Computed values

SCAN gives InGaAl₂S₆ [R3, no. 146] an average electron effective mass of 0.19 mₑ.
r2SCAN gives the (110) facet of FeIr₄Zn [P4/mmm, no. 123] (7.6 Å film) (remark: not the ground state) a calculated energy band gap of 0.00 eV.